When ClF$_{3}$ adsorbed on the hydroxylated (010) surface of β-Ga$_{2}$O$_{3}$ bearing 5.8 terminal OH/nm² and 5.8 bridging OH/nm² (coverage 0.73 per nm², reacted: split into F2Cl (on O) and F (on Ga), 1 Cl-F bond opened) is calculated with RPBE-D3//r2SCAN+rVV10 (remark: not checked against measurements; other products may be lower), the reactive adsorption energy from the gas (negative if exothermic) is -1.92 eV. When atomic C on the Al/Ru-terminated RuAl(110) surface (1.3 C atoms/nm², most stable site) is calculated with BEEF-vdW on rescaled rev-vdW-DF2 geometries (remark: the same calculation in rev-vdW-DF2 missed its lab check on pure metals), the energy change for decomposition of gaseous CH$_{4}$ into adsorbed C and 2 H$_{2}$(g) (negative if energy is released) is 1.37 eV.